monoclinic C18H18Br2N2 (P21/c, No. 14) was studied in r2SCAN+rVV10 with HSE06 band edges, where its p-type pinning level above the valence band edge equals 1.69 eV.